At the r2SCAN-L level, Rh2PdPtO4 (space group P2/m) (remark: doubtful: it includes the strain energy of another functional's geometry) shows an energy of mixing from RhPdO2 and RhPtO2 in the R-3m structure of -0.826 meV/atom.